[HSE06 ΔSCF on r2SCAN geometries] amorphous In-Zn oxide (In:Zn = 1:5), Zn atom (neighbours O at 1.87, 1.96, 2.04, 2.07 and 2.45 Å; nearest metal Zn at 2.74 Å; 3.59 Å from the defect) at interstitial H (charge +1; as a hydroxyl; nearest metals Zn at 2.2 Å, Zn at 2.3 Å, Zn at 2.4 Å, Zn at 2.5 Å and Zn at 2.6 Å) (remark: not checked against measurements; a learned potential made the glass; without the cell's charged background, about 0.2 eV higher per unit of positive charge): Zn 2p XPS binding energy shift vs. the mean over Zn atoms in the defect-free film = 0.02 eV
[HSE06 ΔSCF on r2SCAN geometries] indium zinc oxide (amorphous, 2 In per 1 Zn), metal with a share of the trapped electrons at an O vacancy holding one H (charge -1; with two electrons trapped on metals) (remark: not checked against measurements; a learned potential made the glass; without the cell's charged background, about 0.2 eV higher per unit of positive charge; most sites may ionize in a larger cell; some sites aren't minima in HSE06; some sites include a lasting rearrangement of the glass; most sites are probably less stable than at charge +1): mean Zn 2p core-level binding-energy shift over 5 Zn sites (relative to the Zn mean in the defect-free film) = -0.18 eV, Zn 2p binding energy minus its mean value in the defect-free film (minimum over 5 Zn sites) = -0.53 eV, maximum ΔEB(Zn 2p) over 5 Zn-occupied sites, referenced to the mean for Zn in the defect-free film = 0.24 eV